First-principles data

Task: estimate the r2SCAN result for Sr2Nb2O7 (P-1).
Answer: formation energy -3.13 eV per atom

Task: estimate the HSE06+D3 result for Ba12Ga3O5 (Ia-3d).
Answer: formation energy -1.42 eV per atom

Q: What does r2SCAN+rVV10 give for HfBi2 (Pnnm)?
A: The formation energy is -0.20 eV per atom.

Task: estimate the r2SCAN result for Er3TlS (Pnma).
Answer: formation energy -1.14 eV per atom

Q: What does HSE06+D3 give for CsLi2BS3 (Pnma)?
A: The formation energy is -1.25 eV per atom.

Task: estimate the r2SCAN result for Sc3Ti5N8 (R-3m).
Answer: formation energy -2.03 eV per atom

Task: estimate the r2SCAN result for YNiAg (Cmcm).
Answer: formation energy -0.34 eV per atom

Task: estimate the r2SCAN+rVV10 result for NdSiSe3 (P21/c).
Answer: formation energy -1.37 eV per atom

Task: estimate the r2SCAN result for CaGe(PO4)2 (C2/c).
Answer: formation energy -2.52 eV per atom

Task: estimate the r2SCAN result for BaSb8 (P-1).
Answer: formation energy -0.25 eV per atom

Q: What does r2SCAN give for SmOCl (P4/nmm)?
A: The formation energy is -3.43 eV per atom.
In experiments on SmOCl (P4/nmm), the formation enthalpy is -992 kJ/mol (298 K).

Q: What does r2SCAN give for Zr3WN6 (Cmc21)?
A: The formation energy is -1.42 eV per atom.

Task: estimate the r2SCAN result for Cd2ZnSe2S (Imm2).
Answer: formation energy -0.80 eV per atom

Q: What does r2SCAN+rVV10 give for CdAlSbTe (R3m)?
A: The formation energy is -0.36 eV per atom.

Task: estimate the r2SCAN result for BaPdSi2 (Pmmn).
Answer: formation energy -0.63 eV per atom

Task: estimate the r2SCAN result for MgFe2O4 (Fd-3m).
Answer: formation energy -2.00 eV per atom
When MgFe2O4 (Fd-3m) is measured, the formation enthalpy is -1430 kJ/mol (magnesioferrite, cubic, 298 K).

Task: estimate the r2SCAN result for Mg2Ge2AsP3 (C2).
Answer: formation energy -0.39 eV per atom

Task: estimate the r2SCAN+rVV10 result for 1T-LiTiSe2.
Answer: formation energy -1.43 eV per atom

Task: estimate the r2SCAN result for ScMnGe (P-62m).
Answer: formation energy -0.69 eV per atom

Q: What does r2SCAN give for Ca4Pd3 (I-43d) (spin polarization neglected)?
A: The formation energy is -0.58 eV per atom.

Task: estimate the r2SCAN+rVV10 result for Sc5AsTe5 (C2/m).
Answer: formation energy -1.45 eV per atom

Q: What does r2SCAN give for A15 Nb3Ga (Pm-3n)?
A: The formation energy is -0.24 eV per atom.

Q: What does HSEsol give for SrCu2O2 (I41/amd)?
A: The formation energy is -1.49 eV per atom.

Task: estimate the r2SCAN result for Ba2AuScO4 (P4/mmm).
Answer: formation energy -2.77 eV per atom